{"formula": "ZrRu2Ge2", "sg": "I4/mmm", "xc": "r2SCAN meta-GGA", "crystal density [g/cm^3]": 8.775, "⟨d_NN⟩ [Å]": 2.552, "cell length a [Å]": 4.161, "length of lattice vector c [Å]": 9.589, "avg. distance from Ge to its 5 NNs [Å]": 2.400}
{"formula": "CdSn3At8", "sg": "Pm", "xc": "r2SCAN+rVV10", "crystal density [g/cm^3]": 7.106, "⟨d_NN⟩ [Å]": 3.193, "cell length a [Å]": 7.798, "b-axis length [Å]": 4.478, "length of lattice vector c [Å]": 14.60, "β angle of the conventional unit cell [°]": 100.1}
{"formula": "Ta2NbRu3GeSi2", "sg": "Amm2", "xc": "r2SCAN meta-GGA", "crystal density [g/cm^3]": 10.98, "⟨d_NN⟩ [Å]": 2.512, "cell length a [Å]": 3.852, "b-axis length [Å]": 10.96, "length of lattice vector c [Å]": 6.351, "avg. distance from Ta to its 15 NNs [Å]": 2.956}
{"formula": "SrCa3Ag3Pd", "sg": "Pmm2", "xc": "r2SCAN meta-GGA", "crystal density [g/cm^3]": 5.229, "⟨d_NN⟩ [Å]": 3.144, "cell length a [Å]": 5.216, "b-axis length [Å]": 5.255, "length of lattice vector c [Å]": 7.390, "avg. distance from Pd to its 14 NNs [Å]": 3.402}
{"formula": "ordered CuAl0.5Ga0.5Te2", "sg": "C2", "xc": "r2SCAN meta-GGA", "crystal density [g/cm^3]": 5.567, "⟨d_NN⟩ [Å]": 2.593, "avg. distance from Ga to its 4 NNs [Å]": 2.649, "avg. distance from Al to its 4 NNs [Å]": 2.639}
{"formula": "ordered Ba0.875Sr0.125S", "sg": "P-6m2", "xc": "HSE06 hybrid DFT", "crystal density [g/cm^3]": 4.270, "⟨d_NN⟩ [Å]": 3.148, "cell length a [Å]": 8.734, "length of lattice vector c [Å]": 7.684, "avg. distance from Ba to its 6 NNs [Å]": 3.177, "avg. distance from Sr to its 6 NNs [Å]": 3.119}
{"formula": "ordered Ag2Zn0.5Cd0.5SiS2Se2", "sg": "P1", "xc": "HSE06 hybrid DFT", "crystal density [g/cm^3]": 4.938, "⟨d_NN⟩ [Å]": 2.320, "cell length a [Å]": 7.187, "b-axis length [Å]": 7.233, "length of lattice vector c [Å]": 7.860, "avg. distance from Zn to its 4 NNs [Å]": 2.471}
{"formula": "RuOsPO5", "sg": "C2/c", "xc": "r2SCAN meta-GGA", "crystal density [g/cm^3]": 7.208, "⟨d_NN⟩ [Å]": 1.736, "cell length a [Å]": 7.646, "b-axis length [Å]": 7.646, "length of lattice vector c [Å]": 7.390, "β angle of the conventional unit cell [°]": 120.9}